First-principles data

Crystal & Space group & Method & Valence spin splitting [meV] & Conduction spin splitting [meV] \\
\hline
Na4CaSi2Se6 & C2 & r2SCAN with spin–orbit coupling & 24 & 0.00 \\